formula, symmetry, system, method, out-of-plane strain ε_⊥ for the (0001) orientation [%]
MgZn2O3, P3m1, -2.4% biaxial strain in the (0001) plane, GGA-PBEsol, 2.443
millerite (NiS), R3m, "(0001) biaxial strain, ε = -2%", GGA-PBEsol, 1.587